DFT results

Si (Fd-3m, no. 227), ordered O-for-Si substitution (1 per 16 Si sites), uncharged Imm2 Si15O, (111)[11-2] slip system, all stresses but the applied shear relaxed / DFT-r2SCAN (remark: the cell distorts with no load, and only one orientation of that was followed) / deformation energy (1.4% strain in shear): 0.6 meV per atom / deformation energy (3.5% strain in shear): 3.4 meV per atom / deformation energy (7% strain in shear): 13.4 meV per atom / deformation energy (10.5% strain in shear): 29.3 meV per atom / deformation energy (14% strain in shear): 50.5 meV per atom / deformation energy (17.5% strain in shear): 76.2 meV per atom
F interstitial in amorphous InGaZnO4 (cooling rate 3 K/ps), at a site where it rests at charge -1 as a fluoride ion, with F bonded to Zn at 2.05 Å, Zn at 2.20 Å, In at 2.31 Å, In at 2.51 Å, Fermi level at the conduction band minimum, against ½F2 / HISS (remark: a learned potential made the glass; not checked against measurements; one site in one model; includes a lasting rearrangement of the glass) / formation energy of the defect in the -1 charge state: -3.71 eV